Ga₃AlN₃Sb (space group Cm) by r2SCAN → shortest distance from Sb to its first shell of neighbours 2.453 Å, longest distance from Sb to its first shell of neighbours 2.486 Å
Sc4AsSb2Bi (space group P2/m) by r2SCAN → shortest distance from Sb to its first shell of neighbours 2.884 Å, longest distance from Sb to its first shell of neighbours 2.999 Å